Simulation summary

compound & space group & system & functional & remark & result \\
\hline
ordered PtSe1.5Te0.5 & - & neutral platinum-site vacancy (VPt) (next to 5 Se and 1 Te) in a sheet, 24 atoms per supercell & rVV10 & doubtful & work function Φ 5.32 eV \\
ordered AgBr0.75I0.25 & #121 & neutral bromine-site vacancy (VBr) (site 2 of 2), 32 atoms per supercell & r2SCAN meta-GGA & doubtful: the moment doesn't fit the electron count, so bands are partly filled on this k-mesh & total spin magnetic moment of the cell 0.751 μ_B; largest single-site spin moment (m_max) 0.052 μ_B \\
Hf2MoTi2S5Se5 & #8 & - & rVV10 & - & density of states within about 0.4 eV of the Fermi energy 0.368 states/eV per atom; spin polarization near the Fermi level 18.74 %; largest single-site spin moment (m_max) 1.104 μ_B \\
PtCu5 & #10 & (0 0 1) slab, 6.2 Å thick film & MEAM (force field) & - & surface energy 1.09 J m⁻² \\